Compound  Symmetry  System  Functional  Remark  Result
amorphous InGaZnO4  -  Ga atom (bonded to 4 O; 3.35 Å from the defect) at an O vacancy (charge +2; the missing O was bonded to 1 Ga and 2 Zn; nearest metals Zn at 2.3 Å, Zn at 3.0 Å, Ga at 3.4 Å, Zn at 3.5 Å and Ga at 3.6 Å)  DFT-r2SCAN  not checked against measurements; a learned potential made the glass; includes a lasting rearrangement of the glass; without the cell's charged background, about 0.2 eV higher per unit of positive charge; with the core hole its sign may differ  initial-state chemical shift of the Ga 1s binding energy from its mean in the defect-free film -0.21 eV; Ga 1s binding energy shift in the initial-state approximation, relative to the same atom without the defect -0.07 eV
cubic Ge  Fd-3m  Ga_Ge at the ISF on the (111) plane, q = 0, including its carrier, as in heavily doped material  PBEsol on rescaled r2SCAN geometries (VASP)  not checked against measurements  E_seg at the site nearest the fault plane, negative for binding -0.026 eV
isolated neutral O–Ti atom pair  -  head-on approach along the lowest potential curve found, at the stated c.m. energy  scalar-relativistic MP2  not checked against measurements  apsis of the collision at 1 eV 1.192 Å; apsis of the collision at 3 eV 1.158 Å; apsis of the collision at 10 eV 1.068 Å; apsis of the collision at 30 eV 0.922 Å; apsis of the collision at 100 eV 0.731 Å; apsis of the collision at 300 eV 0.556 Å
non-crystalline SiO2 carrying 4.1 OH per nm² of surface  -  O atom (in a molecule with no bond to the surface; bonded to H and C; donating an H bond to O) of intact adsorbed hexafluoroacetylacetone (enol), coverage 0.69 × 10¹⁴ cm⁻²  HSE06 ΔSCF on r2SCAN+rVV10 geometries  its lab check passed, but had no case like this; one small patch, and a learned potential made the glass; the surface is metastable, as it has a lower form  oxygen 1s ionisation energy referred to the adsorbate-free surface's vacuum level after calibration against a single measured line 539.96 eV; binding energy offset of the oxygen 1s photoemission peak from the substrate's own peak 1.79 eV
reaction Al(N(CH3)2)2(EtCp)* → Al(N(CH3)2)2* + (EtCp)* on Al/Ni-terminated NiAl(110)  -  -  r2SCAN+rVV10//rev-vdW-DF2  the same calculation in rev-vdW-DF2 missed its lab check; an earlier saddle may be higher  E_TS − E_IS, with the adsorbed reactant as initial state 0.59 eV; apparent activation barrier, referenced to the gas-phase reactant -2.17 eV
cerium-doped R3m InGaZnO4 with a dopant concentration of 3.1×10²¹ cm⁻³ (25% of the indium sites)  -  crystalline, Ga and Zn in distinct layers, ordered neutral dopants, lattice constants fixed at pristine r2SCAN values, SOC neglected  HSE06 on r2SCAN geometries  not checked against measurements  shift of the valence band maximum on doping, referenced to the host atomic cores -0.020 eV; unfolded weight at the valence band edge E_v 94 %; Ce character at the top of the valence band 0.6 %; valence-band-edge spin splitting ΔE_v (minority − majority) 0.002 eV; CBM shift upon doping, with host-core alignment 0.342 eV; unfolded spectral weight of the conduction band minimum 88 %
organosilica glass (SiCOH) with Si:CH3 = 3:1 (model composition Si30C10O55H30)  -  one Kr atom, closest guest–host pair Kr···H at 2.73 Å, in one cell's bottleneck centred 1.23 Å from the nearest atom of the glass without the guest  transition-state theory on r2SCAN+rVV10  not checked against measurements; the glass is a bond-switching model; uncertain by an order of magnitude or more; a real film may be far more permeable  log_10 of the 25 °C dilute-gas permeability through that cell, expressed in mol s⁻¹ m⁻¹ Pa⁻¹ -27.0; log_10 of the 200 °C dilute-gas permeability through that cell, expressed in mol s⁻¹ m⁻¹ Pa⁻¹ -22.2; log_10 of the 400 °C dilute-gas permeability through that cell, expressed in mol s⁻¹ m⁻¹ Pa⁻¹ -19.7
splitting of a free WOI2 molecule into neutral WOI and I fragments  -  -  PBE0-D3(BJ)//ωB97X-D3(BJ)  not checked against measurements  BDE at 0 K 3.39 eV
cubic MgO  Fm-3m  (211) cleavage, both surfaces Mg–O terminated, initial interplanar distance 0.86 Å at the cleavage plane  DFT-r2SCAN  on a k-mesh that may miss the band edges  calculated bandgap at a rigid opening displacement of 0.15 Å 5.53 eV; calculated bandgap at a rigid opening displacement of 0.3 Å 5.10 eV; calculated bandgap at a rigid opening displacement of 0.45 Å 4.56 eV; calculated bandgap at a rigid opening displacement of 0.6 Å 3.99 eV; calculated bandgap at a rigid opening displacement of 0.71 Å 3.56 eV; calculated bandgap at a rigid opening displacement of 0.8 Å 3.21 eV
the reaction SiF2I2* → SiFI2* + F* on Si-terminated Mo3Si(110)  -  -  rev-vdW-DF2  this method missed its lab check  E_TS − E_IS, with the adsorbed reactant as initial state 1.28 eV; apparent activation barrier, referenced to the gas-phase reactant -0.42 eV
a-In–Ga–Zn–O with cation ratio In:Ga:Zn = 1:3:6  -  Zn atom (bonded to 5 O; 3.55 Å from the defect) at an O vacancy (charge 0; the missing O was bonded to 1 In, 2 Ga and 1 Zn; nearest metals Ga at 1.6 Å, Ga at 1.7 Å, Zn at 1.8 Å, In at 2.8 Å and Ga at 3.2 Å)  HSE06 on r2SCAN geometries  such values missed their lab check; a learned potential made the glass  ⁶⁷Zn quadrupole coupling constant (C_Q) 24.3 MHz
surface dissociation step SiHF* + * → SiF* + H* on Ni/Si-terminated NiSi(111)  -  -  harmonic transition-state theory on rev-vdW-DF2  this method missed its lab check on barriers; the surface itself rearranges  log10 of the rate constant of the forward reaction in s⁻¹ at 200 °C 8.9; log10 of the rate constant of the forward reaction in s⁻¹ at 300 °C 9.6; log10 of the rate constant of the forward reaction in s⁻¹ at 400 °C 10.0; log10 k_b (s⁻¹ per site, unit coverages) at 300 °C 3.1